Calculated properties

[r2SCAN+rVV10] InAlSb2 (space group R3m), at 300 K: Λ_median of heat-carrying phonons = 120 nm, median group velocity of heat-carrying phonons = 2.0 km/s, median relaxation time of heat-carrying phonons = 76 ps
[r2SCAN+rVV10] KMnBi (space group P4/nmm), at 300 K: Λ_median of heat-carrying phonons = 43 nm, median group velocity of heat-carrying phonons = 1.5 km/s, median relaxation time of heat-carrying phonons = 27 ps
[r²SCAN] BaBe2Si2O7 (space group Pmn21), at 300 K: Λ_median of heat-carrying phonons = 21 nm, median group velocity of heat-carrying phonons = 2.9 km/s, median relaxation time of heat-carrying phonons = 8.2 ps
[r²SCAN] Gd₆MoO₁₂ (space group R3̄), for T = 300 K: Λ_median of heat-carrying phonons = 43 nm, median group velocity of heat-carrying phonons = 2.7 km/s, median relaxation time of heat-carrying phonons = 12 ps
[r2SCAN+rVV10] CrGeTe₃ (space group R3̄), for T = 600 K: Λ_median of heat-carrying phonons = 45 nm, median group velocity of heat-carrying phonons = 2.0 km/s, median relaxation time of heat-carrying phonons = 21 ps
[r²SCAN] Na₂BeF₄ (space group P2₁/c), for T = 300 K: Λ_median of heat-carrying phonons = 9.1 nm, median group velocity of heat-carrying phonons = 2.5 km/s, median relaxation time of heat-carrying phonons = 2.8 ps
[r²SCAN] CaBe₂N₂ (space group I4/mcm), for T = 600 K: Λ_median of heat-carrying phonons = 4.3 nm, median group velocity of heat-carrying phonons = 5.0 km/s, median relaxation time of heat-carrying phonons = 1.1 ps
[r2SCAN+U] Ba₂VO(PO₄)₂ (space group C2/c), for T = 300 K: Λ_median of heat-carrying phonons = 7.0 nm, median group velocity of heat-carrying phonons = 2.2 km/s, median relaxation time of heat-carrying phonons = 2.8 ps
[r²SCAN] ZrNF (space group P21/c), at 300 K: Λ_median of heat-carrying phonons = 9.4 nm, median group velocity of heat-carrying phonons = 3.7 km/s, median relaxation time of heat-carrying phonons = 2.9 ps
[r²SCAN] ordered Sn₀.₁₂₅Ge₀.₈₇₅ (space group P4̄3m), for T = 600 K: Λ_median of heat-carrying phonons = 130 nm, median group velocity of heat-carrying phonons = 2.6 km/s, median relaxation time of heat-carrying phonons = 49 ps
[r2SCAN+U] Na₂CaVO(PO₄)₂ (space group Pnma), for T = 600 K: Λ_median of heat-carrying phonons = 6.2 nm, median group velocity of heat-carrying phonons = 3.6 km/s, median relaxation time of heat-carrying phonons = 1.6 ps
[r2SCAN+rVV10] BaLaAgTe₂Se (space group Cmcm), for T = 300 K: Λ_median of heat-carrying phonons = 30 nm, median group velocity of heat-carrying phonons = 1.7 km/s, median relaxation time of heat-carrying phonons = 16 ps